[r²SCAN] RhBe6 in P-6m2: enthalpy of formation = -0.29 eV atom⁻¹
[r²SCAN] Be7SiN6 in Cm: calculated electronic band gap = 4.48 eV